DFT-r2SCAN predicts that potassium thiocyanate (KSCN) in Ima2, no. 46 has an electronic permittivity of 2.65, a lowest optical vibration at Γ of 52 cm⁻¹, a highest vibration at Γ, with the longitudinal shift of 2119 cm⁻¹ and a mean frequency of the polar vibrations of 76 cm⁻¹.
DD-RSH-CAM with spin-orbit coupling gives Ag2ZnTeI2 in Pmn21, no. 31 a theoretical band gap of 2.81 eV.